Computed values

Formula	Symmetry	Theory	Remark	Result
Ba2AuAl3	No. 69	DFT-r2SCAN	-	optical reflectivity R at 450 nm 37 %; optical reflectivity R at 550 nm 40 %; optical reflectivity R at 633 nm 61 %; optical reflectivity R at 650 nm 63 %
K2CrSe3	C2/c	r²SCAN+rVV10	-	μ0M 0.14 T
Mg2PtIn	No. 194	DFT-r2SCAN	-	principal EFG component Vzz at the Mg site -1.02 ×10²¹ V/m²; quadrupole asymmetry parameter for magnesium 0.00; magnitude of CQ(Mg) 4.89 MHz; highest NQR transition frequency for Mg 1.47 MHz; principal EFG component Vzz at the In site 26.9 ×10²¹ V/m²; quadrupole asymmetry parameter for indium 0.00
Na3CuTi2S6	No. 12	DFT-r2SCAN	-	heat of formation -1.32 eV per atom
Ba2Au5Ga	No. 107	DFT-r2SCAN	-	lightness in the CIE L*a*b* color space 78; a* value -2; yellowness (b*) 0.00; metric chroma C*ab 2
Ba2AuGa2	No. 15	DFT-r2SCAN	-	stiffness coefficient c11 66.2 GPa; stiffness coefficient c12 36.1 GPa; stiffness coefficient c13 29.3 GPa; stiffness coefficient c22 56.9 GPa; stiffness coefficient c23 19.0 GPa; stiffness coefficient c33 73.1 GPa
Sr2InSbSe5	No. 36	r²SCAN+rVV10	-	average volume of strontium atoms by Bader partitioning 19.7 Å^3; average volume of indium atoms by Bader partitioning 19.6 Å^3; average volume of antimony atoms by Bader partitioning 22.3 Å^3; average volume of selenium atoms by Bader partitioning 33.6 Å^3
Zr3Zn2	No. 123	DFT-r2SCAN	-	free-carrier plasma frequency 2.73 eV; Fermi velocity vF (rms) 3.18 ×10⁵ m/s; ρλ 22.8 ×10⁻¹⁶ Ω m²; smallest principal plasma frequency 1.26 eV; max. plasma freq. 3.22 eV; electrical resistivity times electron mean free path (ρ·λ) for transport along the best axis 16.8 ×10⁻¹⁶ Ω m²
SrZnSb2	No. 62	r²SCAN+rVV10	-	Re(ε) at 633 nm 6.8; imaginary part of the dielectric function at 633 nm 8.9
IrCu5Zn6	No. 65	DFT-r2SCAN	-	resistivity–mean free path product along the worst axis 13.7 ×10⁻¹⁶ Ω m²
SrCuInTe3	No. 11	r²SCAN+rVV10	-	compression modulus 40 GPa
Ca2PdPt3Zn4	P-4m2	DFT-r2SCAN	-	Re(ε) at 633 nm -9.4; imaginary part of the dielectric function at 633 nm 19
Cs3NdCr3O12	No. 15	r²SCAN shifted to the HSE06 gap	4f levels left out	photon energy hν at the 1 per micron onset of direct absorption 4.12 eV; theoretical excess of the optical onset over the energy gap 0.09 eV; photon energy hν at the 10 per micron onset of direct absorption 4.64 eV; absorption coefficient at 589 nm from direct transitions 0.00 per μm; limiting efficiency of a 0.5-micrometre-thick solar cell based on the direct absorption spectrum 0.0 %
Cs2LiAlBi2	No. 72	r²SCAN+rVV10	-	effective mass of electrons along the crystallographic c axis 0.35 m_0; me* along a 0.42 m_0; me* along b 1.5 m_0
LiRuIn2	No. 225	DFT-r2SCAN	-	Ru 4d electron count per atom (filled states) 7.7; EF-referenced center of mass of the occupied Ru 4d partial DOS -1.71 eV; In 5s electron count per atom (filled states) 1.1; EF-referenced center of mass of the occupied In 5s partial DOS -6.27 eV; In 5p electron count per atom (filled states) 2.1; EF-referenced center of mass of the occupied In 5p partial DOS -3.38 eV
Ag6PdF12	No. 148	DFT-r2SCAN	-	free-carrier plasma frequency 0.75 eV; Fermi velocity vF (rms) 0.83 ×10⁵ m/s; ρλ 79.6 ×10⁻¹⁶ Ω m²; smallest principal plasma frequency 0.70 eV; max. plasma freq. 0.77 eV; electrical resistivity times electron mean free path (ρ·λ) for transport along the best axis 74.1 ×10⁻¹⁶ Ω m²
ZnGa5Sn	No. 123	DFT-r2SCAN	-	energy width ΔE of the hyperbolic window 0.00 eV; interband ε2 averaged over 800–2500 nm 100
Ra2YAg5S6	No. 12	DFT-r2SCAN	-	average Bader charge of Ag 0.33 e; average Bader charge of Ra 1.52 e; average Bader charge of Y 2.04 e; average Bader charge of S -1.13 e
Hf3Zr3ZnBi2	No. 189	DFT-r2SCAN	-	volume 22.3 Å^3/atom
YSc2Se4	P2/m	DFT-r2SCAN	-	theoretical band gap Eg 0.00 eV
Cs3CeAc2O6	No. 12	r²SCAN+U	-	E(VB) − E(VB−1) in the spin channel of the valence-band maximum 2.56 eV; energy offset to the valence-band maximum of the other spin channel 2.56 eV
ZrMnFe	Imma	DFT-r2SCAN	-	lightness in the CIE L*a*b* color space 81; a* value -1; yellowness (b*) 3; metric chroma C*ab 3
Ca2Cu4Ga3	Cmce	DFT-r2SCAN	-	unscreened free-carrier plasma energy ħω_p 4.70 eV; lowest of the three principal unscreened plasma energies 4.65 eV; lowest plasmon energy 12.89 eV; Q_LSP (−ε′/ε″) at 633 nm 1.3; total solar absorptance of an opaque surface 26 %; daylight transmission at 10 nm thickness 33 %
Ba2MgIn	No. 44	DFT-r2SCAN	-	total magnetic moment per atom 0.03 μ_B/atom